Simulation summary

| Formula | Theory | Remark | Bond dissociation energy at 0 K [eV] |
|---|---|---|---|
| gas-phase dissociation SiMe2I2 → SiMeI2 + CH3 | PBE0-D3(BJ)//ωB97X-D3(BJ) | not checked against measurements | 3.63 |